Task: estimate the MS0 result for Ga₆Al₂PNAs₆ (space group Amm2) (remark: doubtful: it includes the strain energy of another functional's geometry).
Answer: enthalpy of formation -0.41 eV per atom

Q: What does PET-OMAD-S (machine-learned potential) give for Ag₂ZnGeSe₃Te (space group Amm2)?
A: The enthalpy of formation is -0.19 eV per atom.

Task: estimate the r²SCAN+D3(BJ) result for a 2D sheet of Zr₃TaS₈ (space group R3̄m) (1 layer).
Answer: enthalpy of formation -1.61 eV per atom

Q: What does SevenNet-l3i5 (machine-learned potential) give for SrH₂F₄ (space group Fddd)?
A: The enthalpy of formation is -2.67 eV per atom.